Computed values

## free-standing (110) slab of polar orthorhombic (Pca21) ZrO2 with 8 cation layers, polar axis c, with 1 × (O added as a peroxide) on each face per 37 Å² cell
r2SCAN+rVV10 results
remark: not checked against measurements
CN_eff (cation layer 1 from the surface, two-face average): 5.8
CN_eff (cation layer 2 from the surface, two-face average): 6.9
CN_eff (cation layer 3 from the surface, two-face average): 6.8
CN_eff (cation layer 4 from the surface, two-face average): 6.7

## Al (space group Fm-3m, #225), freestanding [111]-oriented nanowire, 1.58 nm in diameter,, 85 atoms per repeat
r2SCAN results
density of states at the Fermi level: 0.418 states/(eV atom)

## bare W(110), reaction Al(iBu)3 → Al(iBu)2* + iBu* (Al(iBu)3 = triisobutylaluminium), 1.48 nm² cell, gas at 10 Pa
transition-state theory on optB88-vdW//r2SCAN+rVV10 results
remark: r2SCAN+rVV10 missed its lab check on sticking probabilities
base-10 logarithm of the per-site net rate in s⁻¹ at 150 °C, assuming no competing reactions: 4.3
base-10 logarithm of the per-site net rate in s⁻¹ at 250 °C, assuming no competing reactions: 4.2
base-10 logarithm of the per-site net rate in s⁻¹ at 350 °C, assuming no competing reactions: 4.2
base-10 logarithm of the per-site net rate in s⁻¹ at 450 °C, assuming no competing reactions: 4.1

## the gas-phase reaction Al(CH3CH(CH3)O)(CH3)2 + SiH3OH → Al(OSiH3)(CH3)2 + CH3CH(CH3)OH, second reactant: a molecular model of a lone silanol, in its smallest model; surface modeled: silica
ωB97X-D3(BJ) results
Al-O distance (new bond, first product): 1.70 angstrom
BO_Mayer(Al–O) of the new bond in product 1: 1.10
Hirshfeld charge q(Al) in the first product: 0.65 e
interatomic distance R(H-O) of the newly created bond in the second product: 0.96 angstrom
H-O Mayer BO (bond formed, product 2): 0.98